With r2SCAN, we obtain for tetragonal Ga₃AuLa (space group I4̄m2) an occupation n_4s per Ga atom of 1.0, a centroid of the occupied Ga 4s PDOS (EF = 0) of -6.95 eV, an occupation n_4p per Ga atom of 2.2 and a centroid of the occupied Ga 4p PDOS (EF = 0) of -3.39 eV.

With r2SCAN+rVV10, we obtain for triclinic prilocaine (space group P1̄) an occupation n_2p per N atom of 3.5 and a DOS-weighted average of E − E_VBM over occupied N 2p states of -5.60 eV.